Computed values

Fe3Co intermetallic (Cmmm) by MEAM (force field) => volume 12 Å³ per atom